Cd2InSbO6 (R3) by LDA => calculated largest gap near E_F 0.595 eV, calculated E_LUMO − E_HOMO 0.595 eV
Ba5V5O14 (P-3m1) by TM (remark: doubtful: it includes the strain energy of another functional's geometry) => formation energy from the elements -2.80 eV/atom
AlV₃ (110) (Fm3̄m, No. 225), thickness t = 6.4 Å by PBEsol => work function Φ 4.60 eV
MnRuIrGe (F-43m), neutral Mn-on-Ru antisite, 32-atom cell by r2SCAN => average DOS within approximately ±0.4 eV of the Fermi level 0.441 states/eV per atom, spin polarization P close to the Fermi level 83.64 %, total magnetization of the cell 37.38 μ_B, maximum spin magnetic moment on a single atom 3.935 μ_B
Ti2PtPd (Cmmm), Au substituting for Pd, 1 in 8 by r2SCAN => average DOS within approximately ±0.4 eV of the Fermi level 1.050 states/eV per atom
Al₂Cu₄Ag (I4/mmm, No. 139) by PBEsol => average volume per atom 12.9 Å3/atom
ordered Hf₀.₅Zr₀.₅Ir₂Zn (P4/mmm, No. 123), Sc at the Zr position (Sc_Zr), site fraction 1/4 by r2SCAN (remark: doubtful) => average DOS within approximately ±0.4 eV of the Fermi level 0.158 states/eV per atom
BiPdMg₂ (P4/mmm, No. 123), neutral Pd-on-Mg antisite defect (Pd_Mg), 32-atom supercell, referenced to the pure elements by PBEsol => defect formation enthalpy ΔH_f 0.27 eV
Hf₂CBi (112̄0) (P6₃/mmc, No. 194), thickness t = 3.4 Å by r²SCAN+SOC => work function Φ 4.36 eV
ScIBr (P2₁/m, No. 11) by rVV10 => average DOS within approximately ±0.4 eV of the Fermi level 0.785 states/eV per atom
AlIn₄CuSe₈ (P4̄2m, No. 111), S at the Se position (S_Se) (next to 1 Al and 2 In), S doping level: 12.5% by DD-r²SCANH => calculated largest gap near E_F 1.464 eV, calculated E_LUMO − E_HOMO 1.464 eV
Zn₂Cu₅Au (Pbam, No. 55), Ag at the Au position (Ag_Au), site fraction 1/4 by HSE06 => substitution energy 0.56 eV